{"formula": "In2ClI", "sg": "P4/mmm", "xc": "DFT-r2SCAN", "C13 [GPa]": 6.88, "C33 [GPa]": 38.26, "C44 [GPa]": 1.58, "ν_VRH": 0.364}
{"formula": "RbMgBi", "sg": "P4/nmm, tetragonal", "case": "fixed KMgBi cell", "xc": "DFT-r2SCAN", "C13 [GPa]": 19.07, "C33 [GPa]": 45.29, "C44 [GPa]": 6.93, "ν_VRH": 0.304, "longitudinal sound speed in the polycrystalline material [km/s]": 2.974, "transverse wave speed cT in a polycrystalline solid [km/s]": 1.580}